First-principles data

PBE+U predicts that the (100) face of ordered Zr₀.₅Ti₀.₅O₂ (space group Pmn2₁, no. 31) (5.9 Å thick film) has an E_vac − E_CBM of 3.15 eV.
When LiNbO3 (R3c) is measured, the electron affinity is 1.5 eV. r²SCAN predicts that the (0001) surface of ilmenite-type LiNbO3 (space group R-3) (9.5 Å film) has an E_vac − E_CBM of 2.54 eV.
MS2 gives the (010) face of ordered Sn₀.₅Si₀.₅O₂ (space group Cmmm, no. 65) (12.9 Å thick film) an E_vac − E_CBM of 5.68 eV.
DFT-LDA gives the (110) surface of cubic K2SiF6 (space group Fm-3m) (8.6 Å film) an E_vac − E_CBM of 1.83 eV.
Experiment gives SnO (P4/nmm) an electron affinity of 3.8 eV (printed film about 4 nm thick, UPS). HSE gives a 2D form of SnO (space group Pmn2₁, no. 31) (layer count 4) an E_vac − E_CBM of 3.06 eV.
GGA-PBE gives the (112̄0) face of CuPt-ordered GaAs₀.₅Sb₀.₅ (6.3 Å thick film) an E_vac − E_CBM of 4.61 eV.
PBE+D3 gives a 2D form of Sb₂Se₃ an E_vac − E_CBM of 4.73 eV.
GGA-PBE gives the (100) surface of Ca4P2O (space group I4/mmm) (4.5 Å film) an E_vac − E_CBM of 1.98 eV.
Measurements on KI (Fm-3m) find an electron affinity of 1.1 eV. GGA-PBE gives the (001) surface of KI (space group Fm-3m) (7.2 Å film) an E_vac − E_CBM of 1.82 eV.
PBE+D3(BJ) gives a sheet of Sn2PtSSe5 (space group Cm) (2 layers) (remark: doubtful) an E_vac − E_CBM of 4.58 eV.
GGA-PBEsol gives the (010) surface of fergusonite YNbO4 (space group C2/c) (10.9 Å film) an E_vac − E_CBM of 3.72 eV.
GGA-PBEsol predicts that the (110) face of ordered Ge₀.₅Si₀.₅O₂ (space group C222₁, no. 20) (5.0 Å thick film) has an E_vac − E_CBM of 4.30 eV.